Simulation summary

clean Cu(111), surface Cu atom (bonded to 9 Cu, and to I of the adsorbate; level with the adsorbate-free surface's top heavy atom; one of 3 alike) beside intact adsorbed CF3I, adsorbed at an areal density of 1.14/nm²; RPBE ΔSCF on r²SCAN+rVV10 geometries (remark: its lab check passed, but had no case like this); core-level Cu 2p3/2 binding energy (from the Fermi level, calibrated to one measured line): 932.74 eV; core-level Cu 2p3/2 binding-energy shift (relative to the substrate's own line): -0.07 eV
Si(100)-(2×1), with one H on each dimer atom, Cu atom (in C5H7CuO2; bonded to 2 O, and to 2 Si of the surface) of the adsorbed product of the step Si-H* + Cu(acac)2 → Si-Cu(acac)* + Hacac, coverage 0.85 per nm²; HSE06 ΔSCF on r²SCAN+rVV10 geometries (remark: its lab check passed, but had no case like this; its calibration, in a metal, may not carry over; the product may have lower forms; less sure for a transition metal in a compound); core-level Cu 2p3/2 binding energy (from the vacuum level of the adsorbate-free surface, calibrated to one measured line): 937.40 eV
bare Cu2O(111), surface Cu atom (bonded to O; 1.2 Å below the adsorbate-free surface's top heavy atom) beside reacted AlMe2(OiPr) (split into C4H10AlO (on Cu and O) and CH3 (on O)), coverage 0.81 per nm²; PBEsol ΔSCF on r²SCAN+rVV10 geometries (remark: its lab check passed, but had no case like this; another termination may be more stable; the surface is metastable, as it has a lower form; includes a rearrangement of the slab; its calibration, in a metal, may not carry over; other products may be lower; less sure for a transition metal in a compound); core-level Cu 2p3/2 binding energy (from the vacuum level of the adsorbate-free surface, calibrated to one measured line): 937.44 eV